Simulation summary

| compound | system | functional | remark | largest free energy barrier at 25 °C measured from the reactants or any preceding minimum [kJ mol⁻¹] | common logarithm of the transition-state theory (TST) rate per bond per second in 1 molar etchant at 25 °C |
|---|---|---|---|---|---|
| the aqueous cleavage of the Ti-N bond of Ti(OH)3-NH2 (a cluster model of the oxidised surface of a nitride of Ti) by HF2⁻ | 3 further explicit waters, etchant at 1 mol/L, a path on which the metal first binds the new group | PBE0-D3(BJ)/SMD//B3LYP-D4 | this method missed its lab check; the metal has fewer neighbors than in many solids, so may react far more easily than its film; the metal may hold too few waters; ωB97M-V's barriers on metals are below measured ones | 27.5 | 8.0 |